First-principles data

the aqueous conversion of [Fe(C4H5NO4)(H2O)3]⁺ (octahedral, sextet, ligand bound by 1 amine N and 2 carboxyl O) to [Fe(C4H6NO4)(OH)(H2O)4]⁺ (octahedral, sextet, ligand bound by 1 carboxyl O, protonated at amine N) (balanced by liquid water; ligand, in any protonation state: L-aspartate) was studied in LC-ωPBE-D3(BJ)/SMD//B3LYP-D4 with no outer waters (remark: not checked against measurements), where its ΔG°(25 °C) equals 25.4 kJ/mol.

Within ωB97M-V/SMD//B3LYP-D4 with 12 explicit outer waters and a learned potential's vibrations, the aqueous conversion of [Zn(C4H5NO4)(H2O)3] (octahedral, singlet, ligand bound by 1 amine N and 2 carboxyl O) to [Zn(C4H5NO4)(H2O)2] (trigonal bipyramidal, singlet, ligand bound by 1 amine N and 2 carboxyl O) (balanced by liquid water; ligand, in any protonation state: iminodiacetate) (remark: not checked against measurements; unsure by about 10 kJ/mol) is found to have a ΔG°(25 °C) of 23.0 kJ/mol.

the aqueous conversion of [Ca(SO4)(H2O)5] (distorted pentagonal bipyramidal, singlet, ligand bound by 2 sulfuryl O) to [Ca(SO4)(H2O)7] (square antiprismatic, singlet, ligand bound by 1 sulfuryl O) (balanced by liquid water; ligand, in any protonation state: sulfate) was studied in PBE0-D3(BJ)/SMD//B3LYP-D4 with no outer waters (remark: not checked against measurements), where its ΔG°(25 °C) equals 14.5 kJ/mol.

Within ωB97M-V/SMD//B3LYP-D4 with no outer waters, the aqueous conversion of [InCl(OH)(H2O)4]⁺ (octahedral, singlet) to [InCl(OH)(H2O)5]⁺ (pentagonal bipyramidal, singlet) (water in the balanced reaction taken as liquid) (remark: not checked against measurements) is found to have a ΔG°(25 °C) of 11.5 kJ/mol.

the aqueous conversion of [Cu(NH2OH)2(H2O)4]²⁺ (octahedral, doublet, ligand bound by 1 O on N and 1 amine N, protonated at O on N and amine N) to [Cu(NH2OH)2(H2O)4]²⁺ (octahedral, doublet, ligand bound by 2 amine N, protonated at O on N ×2) (ligand, in any protonation state: hydroxylamine) was studied in ωB97M-V/SMD//B3LYP-D4 with no outer waters (remark: not checked against measurements), where its ΔG°(25 °C) equals 1.2 kJ/mol.

the aqueous conversion of [TaF(OH)5]⁻ (octahedral, singlet) to [TaOF(OH)3(H2O)]⁻ (octahedral, singlet) (water in the balanced reaction taken as liquid) was studied in r2SCAN-D4/SMD//B3LYP-D4 with no outer waters (remark: not checked against measurements), where its ΔG°(25 °C) equals 3.2 kJ/mol.

the aqueous conversion of [Al(C3H7NO2)(OH)(H2O)4]²⁺ (octahedral, singlet, ligand bound by 1 carboxyl O, protonated at amine N) to [Al(C3H6NO2)(H2O)4]²⁺ (octahedral, singlet, ligand bound by 1 amine N and 1 carboxyl O) (balanced by liquid water; ligand, in any protonation state: L-alaninate) was studied in ωB97M-V/SMD//B3LYP-D4 with 12 explicit outer waters and a learned potential's vibrations (remark: not checked against measurements; unsure by about 10 kJ/mol), where its ΔG°(25 °C) equals 6.0 kJ/mol.

Within r2SCAN-D4/SMD//B3LYP-D4 with no outer waters, the aqueous conversion of [Cu(C2H4N4)(OH)(H2O)3]⁺ (square pyramidal, doublet, ligand bound by 1 ring N, protonated at ring N) to [Cu(C2H4N4)(OH)(H2O)2]⁺ (square planar, doublet, ligand bound by 1 ring N, protonated at ring N) (balanced by liquid water; ligand, in any protonation state: 3-amino-1,2,4-triazole) (remark: not checked against measurements) is found to have a ΔG°(25 °C) of 2.9 kJ/mol.